Computed values

Compound	Symmetry	System	Theory	Remark	Result	experimental value
CsRbLi2I4	Imm2	+2% biaxial (100) strain at constant perpendicular cell length	MACE-MPA-0 (machine-learned potential)	-	energy relative to the unstrained cell 2.390 meV/atom; mean in-plane stress, positive in tension 0.427 GPa	-
InGaAl4N3P3	Cm	uniaxial [100] strain of -3%	r2SCAN+D4	-	energy relative to the unstrained cell 7.665 meV/atom; uniaxial stress, positive in tension -5.153 GPa	-
Ga7P4As2Sb	R3m	-	PET-OMat-S (machine-learned potential)	-	bulk modulus 63 GPa	-
MnIrCu2	I4/mmm	-	r2SCAN	-	density of states within about 0.2 eV of the Fermi level 0.575 states/eV per atom; mean Fermi velocity 3.822 10⁵ m/s; spin polarisation near the Fermi level 6.53 %; largest spin moment on one atom 3.843 μB	-
InGa4As2Sb3	Imm2	-	r2SCAN	-	lattice constant a 4.261 Å; lattice constant b 21.36 Å; lattice constant c 6.036 Å; density 5.494 g/cm³; mean distance to the nearest neighbour 2.545 Å; shortest distance from As to its first shell of neighbours 2.458 Å	-
BeHg4S4Te	R3m	-	PBEsol	without LO-TO splitting	highest zone-center phonon frequency 600 cm-1	-
Rb2LuGaBr5Cl	P1	-	PET-OMAD-S (machine-learned potential)	doubtful: the cell is unstable against strain in DFT	shear modulus (Hill average) 8.29 GPa; Young's modulus (Hill average) 21.69 GPa; Poisson's ratio (Hill average) 0.309; longitudinal speed of sound in a polycrystal 2.659 km/s; transverse speed of sound in a polycrystal 1.399 km/s; elastic Debye temperature 144.7 K	-
ordered Ba0.5Ca0.5	P4/mmm	-	AM05	-	density of states within about 0.2 eV of the Fermi level 1.701 states/eV per atom; mean Fermi velocity 2.434 10⁵ m/s	-
NbMo4Si	Amm2	-	HSE06	-	longitudinal speed of sound in a polycrystal 6.270 km/s; transverse speed of sound in a polycrystal 2.990 km/s; elastic Debye temperature 404.1 K	-
Li2LuO6Br	R-3	at 8 GPa	PBEsol	doubtful: two programs disagree under PBEsol; without LO-TO splitting	highest zone-center phonon frequency 723 cm-1	-
Rb4Na2AsP	P-6m2	-	r2SCAN	-	density 2.936 g/cm³; mean distance to the nearest neighbour 3.344 Å; lattice constant a 5.364 Å; lattice constant c 11.21 Å; mean distance from the Rb site to its 11 nearest neighbours 3.634 Å	-
Ca2SSe	R-3m	+1.5% uniaxial strain along [0001]	r2SCAN	-	volume 24.9 Å³/atom	-
RbLuO2	P63/mmc	-	PBEsol	-	shear modulus (Hill average) 54.16 GPa; Young's modulus (Hill average) 135.9 GPa; elastic constant C11 202.5 GPa; elastic constant C12 56.25 GPa; elastic constant C13 36.42 GPa	-
PdPtIn2	Fm-3m	in the PdNiIn2 lattice	MACE-MPA-0 (machine-learned potential)	without LO-TO splitting	highest zone-center phonon frequency 165 cm-1	-
InGaAlBSb4	Pm	-	PET-OMat-S (machine-learned potential)	-	longitudinal speed of sound in a polycrystal 4.030 km/s; transverse speed of sound in a polycrystal 2.226 km/s; elastic Debye temperature 241.8 K	-
Al2Te2ClBr	Cm	-	PET-OMAD-S+D3(BJ) (machine-learned potential)	without LO-TO splitting	highest zone-center phonon frequency 505 cm-1	-
Cu2AlS3	Cm	-	PBEsol	-	calculated band gap 0.00 eV	-
L12 MnPt3	Pm-3m	+2% biaxial strain in the (111) plane	OFR2	-	density of states within about 0.2 eV of the Fermi level 0.785 states/eV per atom; mean Fermi velocity 4.182 10⁵ m/s; spin polarisation near the Fermi level 18.97 %; largest spin moment on one atom 3.897 μB; energy relative to the unstrained cell 13.32 meV/atom; mean in-plane stress, positive in tension 7.342 GPa	unstrained MnPt3 (Pm-3m): ordered moment = 3.6 μB (for Mn)
MoAlO4	Cmmm	in the MoInO4 lattice	r2SCAN	-	mean distance to the nearest neighbour 2.030 Å; mean distance from the Al site to its 6 nearest neighbours 2.082 Å	-
MoAlN2	P3m1	-	PBEsol	-	formation energy -0.70 eV/atom	-
In2AlGaSe4	P1	(001) in-plane biaxial strain of -0.8%	PBEsol	-	volume 25.6 Å³/atom	-
Ba2GeO4	I4/mmm	-	rigid-ion Morse (force field)	-	volume 14.6 Å³/atom	-
Y2AlInO6	Cm	-	vdW-DF2	-	formation energy -3.30 eV/atom	-
LuIn4GaN6	C2/m	-	PBEsol	-	formation energy -0.19 eV/atom	-
InAl6Sb3As4	C2/m	at 8 GPa	HSEsol	-	volume 18.9 Å³/atom	-
Ag2ZnGeTe4	I-42m	-	LDA	-	volume 28.9 Å³/atom	-
Bi2TaNbO8	P2	-	r2SCAN	-	volume 13.3 Å³/atom	-
Ba10CaLa	I4/mmm	(100) in-plane biaxial strain of +2%	r2SCAN+SOC	-	density of states within about 0.4 eV of the Fermi level 1.500 states/eV per atom; energy relative to the unstrained cell 3.275 meV/atom; mean in-plane stress, positive in tension 0.403 GPa	-
ScZr2MgN	P4/mmm	-	rSCAN	-	volume 18.3 Å³/atom	-
TiV2	Cmmm	-	PET-OMat-S (machine-learned potential)	-	formation energy 0.05 eV/atom	-
Sn7Ge4Si	P3m1	-	PET-OMat-S (machine-learned potential)	-	volume 30.8 Å³/atom	-
zinc-blende ZnS	F-43m	+4.5% shear strain between [110] and [001]	Stillinger-Weber (force field)	-	energy relative to the unstrained cell 3.188 meV/atom; shear stress 1.235 GPa	-